wurtzite ZnO in P63mc, Ag on Zn's site next to N on O's site, charge +2, spin 1, about Cs symmetry, nucleus: Zn with 4 O at 1.92 to 2.11 Å, 2.89 Å from the atom with the most spin, mean of 2 alike by PBEsol on HSE06 geometries (remark: the isotropic part lacks core polarization) => a_iso(⁶⁷Zn) 7.41 MHz, ⁶⁷Zn anisotropic hyperfine constant b (A∥ = a + 2b) 1.39 MHz